| Formula | Space group | System | Theory | Lattice thermal conductivity [W/(m K)] | Isotopically pure lattice thermal conductivity [W/(m K)] | Lattice thermal conductivity in 100 nm grains [W/(m K)] | Lattice thermal diffusivity [mm²/s] | Isochoric heat capacity [MJ/(m³ K)] | Heat capacity weighted anharmonic linewidth percent of frequency |
|---|---|---|---|---|---|---|---|---|---|
| LiTiO(PO4) | Pnma | at 300 K | DFT (r2SCAN) | 3.3 | 3.3 | 2.8 | 1.3 | 2.60 | 3.7 |
| RbInTe2 | I4/mcm | at 300 K | r²SCAN+rVV10 | 1.5 | 1.5 | 1.1 | 1.3 | 1.13 | 2.1 |